At the PBEsol level, TaNb5In2 (I4/mmm) shows a bulk modulus B of 158 GPa.
At the MN12-L level, Be2Zn2TeSe3 (Pm) shows a hole effective mass (harmonic mean over directions) of 0.362 m_0.
According to r2SCAN, BaZnSi3 (I4mm) (remark: doubtful) has a c-axis Drude plasma frequency of 2.307 eV and a ρ_0λ along c of 52.73 10⁻¹⁶ Ω m².
At the r2SCAN level, LaPtGe2Sn (I4mm) shows a mean atomic volume of 22.2 Å³/atom.
At the HSE06 level, Ti2Pt2GePb (R3m) shows a theoretical smallest direct gap of 1.533 eV.
According to OFR2, TlPd5As (P4/mmm) has a mean atomic volume of 16.2 Å³/atom.
At the PET-MAD-S 1.6 (machine-learned potential) level, Mg3CuS3Se (Cm) shows a formation enthalpy of -1.20 eV/atom.
According to HSE06, CrMo4 (R-3m) has an electronic DOS in a window of about ±0.2 eV centered on the Fermi energy of 0.466 states/eV per atom, a Voigt–Reuss–Hill shear modulus of 136.6 GPa, a VRH Young's modulus of 353.2 GPa, a stiffness matrix element C11 of 457.1 GPa, a stiffness matrix element C12 of 181.1 GPa and a stiffness matrix element C13 of 210.2 GPa.